Computed values

Formula, Symmetry, System, Method, Remark, Result
AlIr, "Pm-3m, #221", "unsupported 0.45-nm-thick nanosheet with (100) faces, made, 3 atomic planes, both outermost planes Al, [011] transport at 300 K", r2SCAN, not checked against measurements, Sharvin conductance per width GSh/W at a Fermi-level offset of -0.2 eV 4.00 G₀/nm; Sharvin conductance per width GSh/W at a Fermi-level offset of -0.1 eV 4.43 G₀/nm; Sharvin conductance per width GSh/W at a Fermi-level offset of +0.1 eV 5.72 G₀/nm; Sharvin conductance per width GSh/W at a Fermi-level offset of +0.2 eV 6.04 G₀/nm
Ir, Fm-3m, "free-standing 0.67 nm thick (111) film, 3 atomic layers, with 7.8 Cl atoms/nm² adsorbed in an ordered layer on the top face, 300 K, current along [10-1]", RPBE on rescaled r²SCAN geometries, not checked against measurements; the adsorbed atoms are so close that they probably repel and overlap, Sharvin conductance per width GSh/W at a Fermi-level offset of -0.2 eV 13.4 G₀/nm; Sharvin conductance per width GSh/W at a Fermi-level offset of -0.1 eV 13.4 G₀/nm; Sharvin conductance per width GSh/W at a Fermi-level offset of +0.1 eV 13.7 G₀/nm; Sharvin conductance per width GSh/W at a Fermi-level offset of +0.2 eV 13.5 G₀/nm
Rh, Fm-3m, "free-standing 1.1 nm thick (111) film, 5 atomic layers, with 8 Cl atoms/nm² adsorbed in an ordered layer on the top face, 300 K, current along [1-21]", r2SCAN, not checked against measurements; the adsorbed atoms are so close that they probably repel and overlap, Sharvin conductance per width GSh/W at a Fermi-level offset of -0.2 eV 23.5 G₀/nm; Sharvin conductance per width GSh/W at a Fermi-level offset of -0.1 eV 22.3 G₀/nm; Sharvin conductance per width GSh/W at a Fermi-level offset of +0.1 eV 21.3 G₀/nm; Sharvin conductance per width GSh/W at a Fermi-level offset of +0.2 eV 21.3 G₀/nm
titanium trialuminide, "I4/mmm, #139", "unsupported 0.64-nm-thick nanosheet with (001) faces, made, D022 structure, 3 atomic layers, both faces Al-terminated, 300 K, current along [110]", PBEsol on rescaled r²SCAN geometries, not checked against measurements, width-normalised Sharvin conductance GSh/W 5.12 G₀/nm; G_ballistic/A 0.619 ×10¹⁵ S/m²; ballistic conductance per unit area relative to bulk 1.26; fraction of bulk conductivity at the same constant scattering time 1.02
tungsten disilicide, "I4/mmm, #139", "unsupported 0.68-nm-thick nanosheet with (110) faces, made, thickness: 3 atomic layers, top-side adsorbate: ordered F at 5.6 atoms/nm², temperature: 300 K, transport direction: [1-1-1]", r2SCAN, "not checked against measurements; magnetic here, unlike the bulk, perhaps spuriously", width-normalised Sharvin conductance GSh/W 4.10 G₀/nm; G_ballistic/A 0.466 ×10¹⁵ S/m²; ballistic conductance per unit area relative to bulk 3.06; fraction of bulk conductivity at the same constant scattering time 1.55; majority-spin fraction of the ballistic conductance 51 %; ballistic conductance ratio G/G_clean (same crystallographic direction) 0.579
Os, P63/mmc, "free-standing 0.65 nm thick (0001) film, 3 atomic layers, 300 K, current along [1-100]", RPBE on rescaled r²SCAN geometries, not checked against measurements, Sharvin conductance per width GSh/W at a Fermi-level offset of -0.2 eV 9.98 G₀/nm; Sharvin conductance per width GSh/W at a Fermi-level offset of -0.1 eV 11.4 G₀/nm; Sharvin conductance per width GSh/W at a Fermi-level offset of +0.1 eV 12.3 G₀/nm; Sharvin conductance per width GSh/W at a Fermi-level offset of +0.2 eV 12.5 G₀/nm
molybdenum disilicide, "I4/mmm, #139", "unsupported 1.36-nm-thick nanosheet with (110) faces, made, 6 ML, T = 300 K, I ∥ [1-1-1]", r2SCAN, not checked against measurements, Sharvin conductance per width GSh/W at a Fermi-level offset of -0.2 eV 5.01 G₀/nm; Sharvin conductance per width GSh/W at a Fermi-level offset of -0.1 eV 4.75 G₀/nm; Sharvin conductance per width GSh/W at a Fermi-level offset of +0.1 eV 5.81 G₀/nm; Sharvin conductance per width GSh/W at a Fermi-level offset of +0.2 eV 6.13 G₀/nm
cobalt monosilicide, "P213, #198", "unsupported 0.66-nm-thick nanosheet with (100) faces, made, at 300 K, transport along the less conducting in-plane <100> axis, 12 atomic layers thick, two Co/Si surfaces each cut 1.32 Å above the adjacent Co/Si layer", PBEsol on rescaled r²SCAN geometries, not checked against measurements; functionals differ widely on its moments, width-normalised Sharvin conductance GSh/W 3.25 G₀/nm; G_ballistic/A 0.383 ×10¹⁵ S/m²; ballistic conductance per unit area relative to bulk 5.06; fraction of bulk conductivity at the same constant scattering time 4.58; majority-spin fraction of the ballistic conductance 57 %
ruthenium, "P63/mmc, #194", "unsupported 0.64-nm-thick nanosheet with (0001) faces, made, 3 ML, T = 300 K, I ∥ [11-20]", PBEsol on rescaled r²SCAN geometries, not checked against measurements, width-normalised Sharvin conductance GSh/W 13.6 G₀/nm; G_ballistic/A 1.66 ×10¹⁵ S/m²; ballistic conductance per unit area relative to bulk 1.13; fraction of bulk conductivity at the same constant scattering time 0.974
CoSi2, Fm-3m, "free-standing 1.23 nm thick (111) film, 12 atomic layers, both faces Si-terminated and cut 0.77 Å above the next Co layer, with 8.2 Cl atoms/nm² adsorbed in an ordered layer on the top face, 300 K, current along [10-1]", PBEsol on rescaled r²SCAN geometries, not checked against measurements, Sharvin conductance per width GSh/W at a Fermi-level offset of -0.2 eV 12.5 G₀/nm; Sharvin conductance per width GSh/W at a Fermi-level offset of -0.1 eV 12.1 G₀/nm; Sharvin conductance per width GSh/W at a Fermi-level offset of +0.1 eV 9.91 G₀/nm; Sharvin conductance per width GSh/W at a Fermi-level offset of +0.2 eV 8.51 G₀/nm
rhodium aluminide, "Pm-3m, #221", "unsupported 1.47-nm-thick nanosheet with (110) faces, made, 7 ML, T = 300 K, I ∥ [1-10]", PBEsol + non-self-consistent spin-orbit coupling on rescaled r²SCAN geometries, not checked against measurements, width-normalised Sharvin conductance GSh/W 6.32 G₀/nm; G_ballistic/A 0.333 ×10¹⁵ S/m²; ballistic conductance per unit area relative to bulk 0.790; fraction of bulk conductivity at the same constant scattering time 0.740
dimolybdenum nitride, "I41/amd, #141", "unsupported 0.37-nm-thick nanosheet with (101) faces, made, 6-atomic-layer slab, Mo-terminated on both sides, unrelaxed spacing of 0.94 Å to the subsurface Mo/N layer, T = 300 K, transport along [010]", PBEsol on rescaled r²SCAN geometries, not checked against measurements, width-normalised Sharvin conductance GSh/W 3.13 G₀/nm; G_ballistic/A 0.651 ×10¹⁵ S/m²; ballistic conductance per unit area relative to bulk 0.683; fraction of bulk conductivity at the same constant scattering time 0.357; majority-spin fraction of the ballistic conductance 43 %
niobium, "Im-3m, #229", "unsupported 0.94-nm-thick nanosheet with (110) faces, made, 4 ML, T = 300 K, I ∥ [1-1-1]", r2SCAN, not checked against measurements, Sharvin conductance per width GSh/W at a Fermi-level offset of -0.2 eV 18.9 G₀/nm; Sharvin conductance per width GSh/W at a Fermi-level offset of -0.1 eV 17.8 G₀/nm; Sharvin conductance per width GSh/W at a Fermi-level offset of +0.1 eV 15.0 G₀/nm; Sharvin conductance per width GSh/W at a Fermi-level offset of +0.2 eV 14.2 G₀/nm
ruthenium monosilicide, "Pm-3m, #221", "unsupported 0.82-nm-thick nanosheet with (110) faces, made, 4 ML, T = 300 K, I ∥ [001]", PBEsol + non-self-consistent spin-orbit coupling on rescaled r²SCAN geometries, not checked against measurements, width-normalised Sharvin conductance GSh/W 8.81 G₀/nm; G_ballistic/A 0.829 ×10¹⁵ S/m²; ballistic conductance per unit area relative to bulk 1.89; fraction of bulk conductivity at the same constant scattering time 1.18
aluminum, "Fm-3m, #225", "unsupported 0.69-nm-thick nanosheet with (111) faces, made, thickness: 3 atomic layers, top-side adsorbate: ordered O at 7.3 atoms/nm², temperature: 300 K, transport direction: [1-21]", r2SCAN, not checked against measurements, Sharvin conductance per width GSh/W at a Fermi-level offset of -0.2 eV 6.40 G₀/nm; Sharvin conductance per width GSh/W at a Fermi-level offset of -0.1 eV 6.65 G₀/nm; Sharvin conductance per width GSh/W at a Fermi-level offset of +0.1 eV 5.57 G₀/nm; Sharvin conductance per width GSh/W at a Fermi-level offset of +0.2 eV 4.88 G₀/nm
tungsten, "Im-3m, #229", "unsupported 1.11-nm-thick nanosheet with (100) faces, made, 7 ML, T = 300 K, I ∥ [011]", RPBE on rescaled r²SCAN geometries, not checked against measurements; the relaxation wasn't fully converged; functionals differ widely on its moments, Sharvin conductance per width GSh/W at a Fermi-level offset of -0.2 eV 10.4 G₀/nm; Sharvin conductance per width GSh/W at a Fermi-level offset of -0.1 eV 11.7 G₀/nm; Sharvin conductance per width GSh/W at a Fermi-level offset of +0.1 eV 13.8 G₀/nm; Sharvin conductance per width GSh/W at a Fermi-level offset of +0.2 eV 13.9 G₀/nm
platinum silicide, "Pnma, #62", "unsupported 0.18-nm-thick nanosheet with (010) faces, made, conduction along [001] at 300 K, thickness of 1 atomic plane", PBEsol on rescaled r²SCAN geometries, "not checked against measurements; as cut, the layer is separate chains rather than a bonded sheet; partly reconstructed from the ideal cut; very sensitive to the Fermi level", Sharvin conductance per width GSh/W at a Fermi-level offset of -0.2 eV 1.79 G₀/nm; Sharvin conductance per width GSh/W at a Fermi-level offset of -0.1 eV 1.37 G₀/nm; Sharvin conductance per width GSh/W at a Fermi-level offset of +0.1 eV 0.544 G₀/nm; Sharvin conductance per width GSh/W at a Fermi-level offset of +0.2 eV 0.674 G₀/nm
cobalt aluminide, "Pm-3m, #221", "unsupported 3.99-nm-thick nanosheet with (110) faces, made, 20 ML, T = 300 K, I ∥ [001]", r²SCAN on rescaled PBEsol geometries, not checked against measurements, width-normalised Sharvin conductance GSh/W 23.2 G₀/nm; G_ballistic/A 0.450 ×10¹⁵ S/m²; ballistic conductance per unit area relative to bulk 1.08; fraction of bulk conductivity at the same constant scattering time 0.854
titanium nitride, "Fm-3m, #225", "unsupported 0.64-nm-thick nanosheet with (100) faces, made, thickness: 3 atomic layers, top-side adsorbate: ordered F at 5.6 atoms/nm², temperature: 300 K, transport direction: [001]", r2SCAN, not checked against measurements, width-normalised Sharvin conductance GSh/W 6.99 G₀/nm; G_ballistic/A 0.853 ×10¹⁵ S/m²; ballistic conductance per unit area relative to bulk 0.757; fraction of bulk conductivity at the same constant scattering time 0.634; ballistic conductance ratio G/G_clean (same crystallographic direction) 0.796
TaAs, I41md, "free-standing 1.21 nm thick (100) film, 7 atomic layers, 300 K, current along [001]", PBEsol + non-self-consistent spin-orbit coupling on rescaled r²SCAN geometries, not checked against measurements; functionals differ widely on its moments, Sharvin conductance per width GSh/W at a Fermi-level offset of -0.2 eV 1.92 G₀/nm; Sharvin conductance per width GSh/W at a Fermi-level offset of -0.1 eV 1.98 G₀/nm; Sharvin conductance per width GSh/W at a Fermi-level offset of +0.1 eV 1.33 G₀/nm; Sharvin conductance per width GSh/W at a Fermi-level offset of +0.2 eV 1.62 G₀/nm
ruthenium aluminide, "Pm-3m, #221", "unsupported 1.04-nm-thick nanosheet with (100) faces, made, 7 atomic layers thick, Al-terminated top and bottom, top side covered with 5.6 ordered O adatoms per nm², current in the [011] direction at 300 K", RPBE on rescaled r²SCAN geometries, not checked against measurements, Sharvin conductance per width GSh/W at a Fermi-level offset of -0.2 eV 11.6 G₀/nm; Sharvin conductance per width GSh/W at a Fermi-level offset of -0.1 eV 10.5 G₀/nm; Sharvin conductance per width GSh/W at a Fermi-level offset of +0.1 eV 8.41 G₀/nm; Sharvin conductance per width GSh/W at a Fermi-level offset of +0.2 eV 7.63 G₀/nm
Al3Sc, Pm-3m, "free-standing 0.61 nm thick (100) film, 3 atomic layers, both faces Al-terminated, with 6 H atoms/nm² adsorbed in an ordered layer on the top face, 300 K, current along [011]", RPBE on rescaled r²SCAN geometries, not checked against measurements, width-normalised Sharvin conductance GSh/W 5.30 G₀/nm; G_ballistic/A 0.662 ×10¹⁵ S/m²; ballistic conductance per unit area relative to bulk 1.18; fraction of bulk conductivity at the same constant scattering time 0.990; ballistic conductance ratio G/G_clean (same crystallographic direction) 0.926
Pt, Fm-3m, "free-standing 1.76 nm thick (100) film, 9 atomic layers, 300 K, current along [011]", PBEsol + non-self-consistent spin-orbit coupling, not checked against measurements, Sharvin conductance per width GSh/W at a Fermi-level offset of -0.2 eV 30.8 G₀/nm; Sharvin conductance per width GSh/W at a Fermi-level offset of -0.1 eV 31.7 G₀/nm; Sharvin conductance per width GSh/W at a Fermi-level offset of +0.1 eV 28.3 G₀/nm; Sharvin conductance per width GSh/W at a Fermi-level offset of +0.2 eV 25.9 G₀/nm
molybdenum, "Im-3m, #229", "unsupported 1.78-nm-thick nanosheet with (110) faces, made, thickness: 8 atomic layers, top-side adsorbate: ordered F at 7.1 atoms/nm², temperature: 300 K, transport direction: [001]", RPBE on rescaled r²SCAN geometries, not checked against measurements, Sharvin conductance per width GSh/W at a Fermi-level offset of -0.2 eV 23.7 G₀/nm; Sharvin conductance per width GSh/W at a Fermi-level offset of -0.1 eV 24.3 G₀/nm; Sharvin conductance per width GSh/W at a Fermi-level offset of +0.1 eV 23.8 G₀/nm; Sharvin conductance per width GSh/W at a Fermi-level offset of +0.2 eV 25.0 G₀/nm
nickel monoaluminide, "Pm-3m, #221", "unsupported 0.74-nm-thick nanosheet with (111) faces, made, 9 atomic layers thick, Al-terminated top and bottom, top side covered with 7.1 ordered H adatoms per nm², current in the [1-21] direction at 300 K", PBEsol on rescaled r²SCAN geometries, not checked against measurements, width-normalised Sharvin conductance GSh/W 7.24 G₀/nm; G_ballistic/A 0.754 ×10¹⁵ S/m²; ballistic conductance per unit area relative to bulk 0.718; fraction of bulk conductivity at the same constant scattering time 0.608; ballistic conductance ratio G/G_clean (same crystallographic direction) 0.760
titanium disilicide, "Fddd, #70", "unsupported 1.49-nm-thick nanosheet with (001) faces, made, a < b < c, 7 atomic layers thick, T = 300 K, transport along [1-10]", PBEsol on rescaled r²SCAN geometries, not checked against measurements, Sharvin conductance per width GSh/W at a Fermi-level offset of -0.2 eV 8.71 G₀/nm; Sharvin conductance per width GSh/W at a Fermi-level offset of -0.1 eV 7.28 G₀/nm; Sharvin conductance per width GSh/W at a Fermi-level offset of +0.1 eV 7.45 G₀/nm; Sharvin conductance per width GSh/W at a Fermi-level offset of +0.2 eV 9.90 G₀/nm
niobium arsenide, "I41md, #109", "unsupported 1.77-nm-thick nanosheet with (001) faces, made, 12-atomic-layer asymmetric slab, ordered N adsorption on the Nb-terminated top side at 8.3 × 10¹⁴ atoms/cm², 300 K, conduction along the high-conductance in-plane <100> axis", RPBE on rescaled r²SCAN geometries, not checked against measurements, width-normalised Sharvin conductance GSh/W 7.13 G₀/nm; G_ballistic/A 0.310 ×10¹⁵ S/m²; ballistic conductance per unit area relative to bulk 5.80; fraction of bulk conductivity at the same constant scattering time 4.51; ballistic conductance ratio G/G_clean (same crystallographic direction) 1.20
silver, "Fm-3m, #225", "unsupported 1.19-nm-thick nanosheet with (111) faces, made, 5 ML, T = 300 K, I ∥ [1-21]", r2SCAN, not checked against measurements, width-normalised Sharvin conductance GSh/W 13.3 G₀/nm; G_ballistic/A 0.871 ×10¹⁵ S/m²; ballistic conductance per unit area relative to bulk 1.00; fraction of bulk conductivity at the same constant scattering time 0.976
vanadium disilicide, "P6222, #180", "unsupported 0.84-nm-thick nanosheet with (0001) faces, made, 4 ML, T = 300 K, I ∥ [11-20]", r2SCAN, "not checked against measurements; magnetic here, unlike the bulk, perhaps spuriously", Sharvin conductance per width GSh/W at a Fermi-level offset of -0.2 eV 2.79 G₀/nm; Sharvin conductance per width GSh/W at a Fermi-level offset of -0.1 eV 2.52 G₀/nm; Sharvin conductance per width GSh/W at a Fermi-level offset of +0.1 eV 3.77 G₀/nm; Sharvin conductance per width GSh/W at a Fermi-level offset of +0.2 eV 4.79 G₀/nm
molybdenum phosphide, "P-6m2, #187", "unsupported 0.84-nm-thick nanosheet with (10-10) faces, made, 6 atomic planes, asymmetric terminations, P-terminated upper surface with an ordered array of 9.7 F adatoms per nm², 300 K, current parallel to [1-210]", PBEsol on rescaled r²SCAN geometries, not checked against measurements, Sharvin conductance per width GSh/W at a Fermi-level offset of -0.2 eV 6.82 G₀/nm; Sharvin conductance per width GSh/W at a Fermi-level offset of -0.1 eV 7.04 G₀/nm; Sharvin conductance per width GSh/W at a Fermi-level offset of +0.1 eV 7.99 G₀/nm; Sharvin conductance per width GSh/W at a Fermi-level offset of +0.2 eV 7.04 G₀/nm
copper, "Fm-3m, #225", "unsupported 4.05-nm-thick nanosheet with (110) faces, made, 32 ML, T = 300 K, I ∥ [001]", PBEsol on rescaled r²SCAN geometries, not checked against measurements, width-normalised Sharvin conductance GSh/W 50.5 G₀/nm; G_ballistic/A 0.970 ×10¹⁵ S/m²; ballistic conductance per unit area relative to bulk 0.868; fraction of bulk conductivity at the same constant scattering time 0.797
tantalum, "Im-3m, #229", "unsupported 0.48-nm-thick nanosheet with (111) faces, made, 5 ML, T = 300 K, I ∥ [10-1]", PBEsol on rescaled r²SCAN geometries, not checked against measurements; functionals differ widely on its moments, width-normalised Sharvin conductance GSh/W 5.11 G₀/nm; G_ballistic/A 0.836 ×10¹⁵ S/m²; ballistic conductance per unit area relative to bulk 0.466; fraction of bulk conductivity at the same constant scattering time 0.271